Simulation summary

MACE-MPA-0+D3(BJ) (machine-learned potential) run on Ti2CO2 [I-4m2], sheet, 1 layer finished: cleavage energy = 1.0 J/m²
MACE-MPA-0+D3(BJ) (machine-learned potential) run on TlGaSeTe [R3m], atomically thin sheet, 1-layer slab finished: cleavage energy = 0.4 J/m²
DFT (LDA) run on GeBiSbTe4 [R3m], sheet, 1 layer (remark: doubtful: it includes the strain energy of another functional's geometry) finished: cleavage energy = 0.3 J/m²
DFT (LDA) run on C [R-3m], atomically thin sheet, 1-layer slab finished: cleavage energy = 0.1 J/m²
PBE+D3(BJ) run on AlOCl [Pmmn], atomically thin sheet, 3-layer slab finished: cleavage energy = 0.2 J/m²
rev-vdW-DF2 run on ordered W0.5Mo0.5O3 [Amm2], atomically thin sheet, 1-layer slab finished: cleavage energy = 0.3 J/m²
PBE+D3(BJ) run on ZrSn2PtSe8 [P2/m], atomically thin sheet, 1-layer slab finished: cleavage energy = 0.4 J/m²
PBE+D3(BJ) run on NbW2S6 [Cm], atomically thin sheet, 1-layer slab finished: cleavage energy = 0.6 J/m²
r²SCAN+rVV10 run on 2H-MoTe2 [P63/mmc], sheet, 3 layers finished: cleavage energy = 0.4 J/m²
DFT (LDA) run on ordered W0.5Mo0.5S2 [Pmmn], atomically thin sheet, 2-layer slab finished: cleavage energy = 0.3 J/m²
rev-vdW-DF2 run on ordered GeS0.5Se0.5 [Pmc21], atomically thin sheet, 2-layer slab finished: cleavage energy = 0.5 J/m²
r²SCAN+D3(BJ) run on 1T-TiSe2, atomically thin sheet, 2-layer slab finished: cleavage energy = 0.4 J/m²
r²SCAN+D3(BJ) run on BeCl2 [P-3m1], atomically thin sheet, 1-layer slab finished: cleavage energy = 0.2 J/m²
optB88-vdW run on 1T-PtSe2, atomically thin sheet, 2-layer slab finished: cleavage energy = 0.4 J/m²
PBE+D3(BJ) run on ZrSnTe4 [P2/m], atomically thin sheet, 2-layer slab finished: cleavage energy = 0.5 J/m²
PET-MAD-S 1.6+D3(BJ) (machine-learned potential) run on Ti2AsPCl2 [Pm], atomically thin sheet, 1-layer slab finished: cleavage energy = 0.4 J/m²